First-principles data

crystal & space group & functional & formation energy [eV per atom] \\
\hline
Mg₃Hg₃SeTe₅ & P3m1 & PET-OMat-S (machine-learned potential) & -0.54 \\